First-principles data

| Crystal | Symmetry | System | Theory | Result |
|---|---|---|---|---|
| CdZnSeTe | P3m1 | +1.6% uniaxial strain along [11-20], other dimensions held | HSE06@PBE | calculated energy band gap 1.49 eV |
| CoPt2NiAl4 | I4mm | -1% biaxial strain in the (001) plane | PET-OMat-S (machine-learned potential) | strain energy per atom 0.569 meV per atom; mean biaxial stress (tension positive) -0.741 GPa |